Simulation summary

SCAN gives monoclinic Li2GeI4 in C2/m, #12 an atomic volume of 31.7 Å³ per atom.

PET-OMat-S (machine-learned potential) gives tetragonal Ti3Mo2Pt in P4/mmm, #123 an atomic volume of 15.8 Å³ per atom.

DFT (PBEsol) gives tetragonal Pb3STe2 in I4/mmm, #139 an atomic volume of 31.0 Å³ per atom.

SOGGA gives cubic TiTaWAl in F-43m, #216 an atomic volume of 16.0 Å³ per atom.